Formula  Functional  Remark  Result
TiN(001) on Ti-terminated PbTiO3(100)  r2SCAN+rVV10  this method failed its lab check  work of separation (WoS) 1.91 J/m2; effective work of adhesion min(W_sep, 2γ_metal) 1.91 J/m2; contact angle 86 degrees
ScS(100)/BeO(10-10) junction  r2SCAN+rVV10  this method failed a lab check: work of separation  work of interfacial separation 0.52 J/m2